Simulation summary

When a (010)-oriented BiAs$_3$Se$_6$ surface (space group P2$_1$/m, No. 11) (film 7.7 angstroms in thickness) is calculated with WC, the valence band maximum below the vacuum level is 5.1 eV.
We ran r²SCAN+D3(BJ)-ATM on the (11-20) surface of CsLaTe2 (space group R-3m) (7.0 Å film) and found that its valence band maximum below the vacuum level is 4.0 eV.
When a (100)-oriented Al$_6$P$_5$Sb surface (space group C2, No. 5) (film 5.9 angstroms in thickness) is calculated with r²SCAN+D3(BJ), the valence band maximum below the vacuum level is 5.4 eV.
When a (110)-oriented PbCO$_2$Cl surface (space group C2/m, No. 12) (film 8.3 angstroms in thickness) is calculated with DFT (LDA), the valence band maximum below the vacuum level is 6.9 eV.
When a (100)-oriented Al$_3$B$_2$As$_5$ surface (space group I$\bar{4}$m2, No. 119) (film 3.7 angstroms in thickness) is calculated with HISS, the valence band maximum below the vacuum level is 5.9 eV.
We ran DFT (r2SCAN) on a (001)-oriented ZnWO$_4$ surface (space group P2$_1$/c, No. 14) (film 7.7 angstroms in thickness) and found that its valence band maximum below the vacuum level is 7.4 eV.
We ran DFT-PBEsol on a (11$\bar{2}$0)-oriented RbZnP surface (space group P6$_3$/mmc, No. 194) (film 6.1 angstroms in thickness) and found that its valence band maximum below the vacuum level is 3.7 eV.
When a (001)-oriented LiO surface (space group Pnma, No. 62) (film 15.4 angstroms in thickness) is calculated with rVV10, the valence band maximum below the vacuum level is 4.0 eV.
We ran r²SCAN+SOC on the (101) surface of MgLa2P2 (space group P4/mbm) (10.6 Å film) and found that its valence band maximum below the vacuum level is 3.1 eV.
We ran DFT-PBEsol on a (11$\bar{2}$0)-oriented RbErO$_2$ surface (space group R$\bar{3}$m, No. 166) (film 5.2 angstroms in thickness) and found that its valence band maximum below the vacuum level is 2.6 eV.
When a (110)-oriented Cd$_2$HgSSe$_2$ surface (space group Cmc2$_1$, No. 36) (film 12.8 angstroms in thickness) is calculated with r²SCAN+D3(BJ)-ATM, the valence band maximum below the vacuum level is 5.9 eV.
When the (110) surface of M-YTaO4 (space group C2/c) (14.2 Å film) is calculated with DFT-PBEsol, the valence band maximum below the vacuum level is 5.4 eV.
When a (010)-oriented HgZnSe$_2$ surface (space group Cm, No. 8) (film 8.3 angstroms in thickness) is calculated with r²SCAN+rVV10, the valence band maximum below the vacuum level is 5.8 eV.
When a two-dimensional crystal of TiSn$_2$Pt$_2$Se$_{10}$ (space group C2/m, No. 12) (2-layer) is calculated with r²SCAN+D3(BJ)-ATM, the valence band maximum below the vacuum level is 5.8 eV.
We ran hybrid DFT (HSE06) on a (001)-oriented GaMoO$_4$F surface (space group P4/nmm, No. 129) (film 8.0 angstroms in thickness) and found that its valence band maximum below the vacuum level is 9.2 eV.
When the (001) surface of BaAsF (space group Cmcm) (6.5 Å film) is calculated with r²SCAN+SOC, the valence band maximum below the vacuum level is 3.3 eV.
When a two-dimensional crystal of HfTiS$_2$Se$_2$ (space group C2/m, No. 12) (4-layer) is calculated with HSE06+D3, the valence band maximum below the vacuum level is 6.0 eV.
When a (11$\bar{2}$0)-oriented KLiTlSb surface (space group R3m, No. 160) (film 9.4 angstroms in thickness) is calculated with DFT (LDA), the valence band maximum below the vacuum level is 3.6 eV.
We ran DFT (r2SCAN) on a (100)-oriented BaAg$_2$SiSe$_2$Te$_2$ surface (space group C2, No. 5) (film 7.3 angstroms in thickness) and found that its valence band maximum below the vacuum level is 5.3 eV.
We ran r²SCAN+D3(BJ)-ATM on a neutral Se vacancy defect (Vac$_{Se}$) (next to 1 As) in a sheet of AsSe$_2$ (supercell size: 30 atoms) (remark: doubtful) and found that its valence band maximum below the vacuum level is 5.2 eV.
We ran PBEsol+D3(BJ) on a (010)-oriented SrMgH$_4$ surface (space group Cmc2$_1$, No. 36) (film 13.3 angstroms in thickness) and found that its valence band maximum below the vacuum level is 4.8 eV.
When a (101)-oriented Gd$_2$O$_2$Te surface (space group I4/mmm, No. 139) (film 3.7 angstroms in thickness) is calculated with hybrid DFT (HSE06), the valence band maximum below the vacuum level is 3.8 eV.
We ran DFT (r2SCAN) on a (11$\bar{2}$0)-oriented HfTiNi$_2$Si$_2$ surface (space group R3m, No. 160) (film 4.0 angstroms in thickness) and found that its valence band maximum below the vacuum level is 4.0 eV.
We ran DFT (r2SCAN) on a (11$\bar{2}$0)-oriented GdCuGe surface (space group P6$_3$/mmc, No. 194) (film 4.2 angstroms in thickness) and found that its valence band maximum below the vacuum level is 3.9 eV.
When a (10$\bar{1}$1)-oriented AlP$_3$ surface (space group R$\bar{3}$m, No. 166) (film 10.2 angstroms in thickness) is calculated with r²SCAN+rVV10, the valence band maximum below the vacuum level is 4.8 eV.
When a two-dimensional crystal of RhClI$_2$ (space group C2/m, No. 12) (2-layer) is calculated with HSE06+D3, the valence band maximum below the vacuum level is 6.5 eV.
We ran DFT-PBEsol on a (11$\bar{2}$0)-oriented NaCuBrI surface (space group P3m1, No. 156) (film 6.5 angstroms in thickness) and found that its valence band maximum below the vacuum level is 5.4 eV.
We ran DFT-PBEsol on a (100)-oriented InAl$_5$As$_6$ surface (space group C2, No. 5) (film 6.1 angstroms in thickness) and found that its valence band maximum below the vacuum level is 5.4 eV.
When a (001)-oriented clinopyroxene NaFeGe$_2$O$_6$ surface (film 10.5 angstroms in thickness) is calculated with hybrid DFT (HSE06) (remark: not the ground state), the valence band maximum below the vacuum level is 7.4 eV.
We ran MS1 on a (001)-oriented AgSbS$_2$ surface (space group P2/c, No. 13) (film 10.8 angstroms in thickness) and found that its valence band maximum below the vacuum level is 5.5 eV.
When a (010)-oriented SnZrS$_3$ surface (space group Pnma, No. 62) (film 7.4 angstroms in thickness) is calculated with DFT (r2SCAN), the valence band maximum below the vacuum level is 6.2 eV.
We ran hybrid DFT (HSE06) on a (111)-oriented Na$_2$PdH$_6$ surface (space group Fm$\bar{3}$m, No. 225) (film 4.2 angstroms in thickness) and found that its valence band maximum below the vacuum level is 6.3 eV.